DFT results

* ScFe4Ga8 (space group I4/mmm, tetragonal): DFT-r2SCAN number of 3d electrons per scandium atom in filled states 1.9, EF-referenced center of mass of the occupied Sc 3d partial DOS -2.16 eV, number of 3d electrons per iron atom in filled states 6.9, EF-referenced center of mass of the occupied Fe 3d partial DOS -2.56 eV, number of 4s electrons per gallium atom in filled states 1.1, EF-referenced center of mass of the occupied Ga 4s partial DOS -7.18 eV
* YRhAs (space group P-62m): DFT-r2SCAN number of 4p electrons per arsenic atom in filled states 3.7, EF-referenced center of mass of the occupied As 4p partial DOS -4.15 eV
* CeTc4P2 (space group Cmmm): DFT-r2SCAN number of 3p electrons per phosphorus atom in filled states 3.4, EF-referenced center of mass of the occupied P 3p partial DOS -4.69 eV
* ScMgIr2 (space group Fm-3m): DFT-r2SCAN number of 3d electrons per scandium atom in filled states 1.9, EF-referenced center of mass of the occupied Sc 3d partial DOS -2.59 eV, number of 5d electrons per iridium atom in filled states 8.3, EF-referenced center of mass of the occupied Ir 5d partial DOS -2.32 eV
* Rb6Au3ICl2 (space group C2/m, monoclinic): r²SCAN+rVV10 number of 4p electrons per rubidium atom in filled states 6.0, VBM-referenced center of mass of the occupied Rb 4p partial DOS -9.87 eV, number of 5d electrons per gold atom in filled states 10, VBM-referenced center of mass of the occupied Au 5d partial DOS -1.12 eV, number of 5p electrons per iodine atom in filled states 5.7, VBM-referenced center of mass of the occupied I 5p partial DOS -1.12 eV
* Gd(OH)2Cl (space group Pnma): r²SCAN+rVV10 number of 5d electrons per gadolinium atom in filled states 1.2, VBM-referenced center of mass of the occupied Gd 5d partial DOS -2.68 eV, number of 4f electrons per gadolinium atom in filled states 7.1, VBM-referenced center of mass of the occupied Gd 4f partial DOS -2.44 eV, number of 2p electrons per oxygen atom in filled states 4.9, VBM-referenced center of mass of the occupied O 2p partial DOS -2.65 eV
* Hf2Al4C5 (space group R-3m, rhombohedral): DFT-r2SCAN number of 5d electrons per hafnium atom in filled states 2.7, number of 3p electrons per aluminum atom in filled states 1.5, number of 2p electrons per carbon atom in filled states 3.7, EF-referenced center of mass of the occupied C 2p partial DOS -2.92 eV
* Zr5Al3C (space group P63/mcm, hexagonal): DFT-r2SCAN number of 4d electrons per zirconium atom in filled states 3.0, EF-referenced center of mass of the occupied Zr 4d partial DOS -1.77 eV, number of 3p electrons per aluminum atom in filled states 2.3, EF-referenced center of mass of the occupied Al 3p partial DOS -1.82 eV, number of 2p electrons per carbon atom in filled states 3.2, EF-referenced center of mass of the occupied C 2p partial DOS -2.96 eV
* BaCaSi (space group P4/nmm, tetragonal): DFT-r2SCAN number of 5p electrons per barium atom in filled states 6.0, VBM-referenced center of mass of the occupied Ba 5p partial DOS -13.94 eV, number of 3p electrons per silicon atom in filled states 4.4, VBM-referenced center of mass of the occupied Si 3p partial DOS -0.85 eV
* Sc2Pd3Ge2 (space group C2/m): DFT-r2SCAN number of 3d electrons per scandium atom in filled states 1.7, EF-referenced center of mass of the occupied Sc 3d partial DOS -2.41 eV, number of 4d electrons per palladium atom in filled states 9.3, EF-referenced center of mass of the occupied Pd 4d partial DOS -3.48 eV, number of 4s electrons per germanium atom in filled states 1.4, EF-referenced center of mass of the occupied Ge 4s partial DOS -9.32 eV
* KVO2(SO4)·3H2O (space group P21, monoclinic): DFT-r2SCAN number of 3p electrons per potassium atom in filled states 6.0, VBM-referenced center of mass of the occupied K 3p partial DOS -10.41 eV, number of 3d electrons per vanadium atom in filled states 2.9, VBM-referenced center of mass of the occupied V 3d partial DOS -2.65 eV, number of 1s electrons per hydrogen atom in filled states 0.4, VBM-referenced center of mass of the occupied H 1s partial DOS -6.40 eV
* Rh3IrIn4 (space group P4/mmm): DFT-r2SCAN number of 5p electrons per indium atom in filled states 2.0, EF-referenced center of mass of the occupied In 5p partial DOS -4.30 eV
* Mo3CrB4 (space group Amm2, orthorhombic): DFT-r2SCAN number of 4d electrons per molybdenum atom in filled states 5.1, EF-referenced center of mass of the occupied Mo 4d partial DOS -3.73 eV, number of 3d electrons per chromium atom in filled states 5.0, EF-referenced center of mass of the occupied Cr 3d partial DOS -2.41 eV, number of 2p electrons per boron atom in filled states 2.5, EF-referenced center of mass of the occupied B 2p partial DOS -5.23 eV
* CsRb2Ge2Br7 (space group C2/m, monoclinic): r²SCAN+rVV10 number of 5p electrons per cesium atom in filled states 6.0, VBM-referenced center of mass of the occupied Cs 5p partial DOS -8.46 eV, number of 4p electrons per rubidium atom in filled states 6.0, VBM-referenced center of mass of the occupied Rb 4p partial DOS -11.25 eV, number of 4s electrons per germanium atom in filled states 1.9, VBM-referenced center of mass of the occupied Ge 4s partial DOS -7.10 eV
* Hf2MnGa6 (space group C2/m, monoclinic): DFT-r2SCAN number of 4p electrons per gallium atom in filled states 2.2, EF-referenced center of mass of the occupied Ga 4p partial DOS -3.86 eV
* Sc2CoAgGa4 (space group Amm2): DFT-r2SCAN number of 3d electrons per scandium atom in filled states 1.8, EF-referenced center of mass of the occupied Sc 3d partial DOS -1.87 eV, number of 3d electrons per cobalt atom in filled states 8.0, EF-referenced center of mass of the occupied Co 3d partial DOS -1.37 eV, number of 4d electrons per silver atom in filled states 9.6, EF-referenced center of mass of the occupied Ag 4d partial DOS -6.08 eV